Calculated properties

tetragonal HfNi₂Si₂(100) slab [I4/mmm, tetragonal], 5.6 Å film
functional: r2SCAN meta-GGA
mean nearest-neighbor separation: 2.324 Å
z_max − z_min of the slab's atomic positions: 4.164 Å
minimum interatomic distance: 2.179 Å